Simulation summary

o-HfO2 (Pca21, No. 29), complex of hafnium-site magnesium and hafnium-site tantalum, charge -2, spin 1/2, about C1 symmetry, nucleus: Hf with 7 O at 1.98 to 2.27 Å, 3.88 Å from the atom with the most spin by HSE06 (remark: hardly checked against measurements for such a metal; the electron may be partly the host's own; the isotropic part lacks core polarization) → isotropic hyperfine coupling constant of ¹⁷⁷Hf 6.10 MHz, dipolar ¹⁷⁷Hf hyperfine coupling constant T (A∥ = a_iso + 2T) 0.49 MHz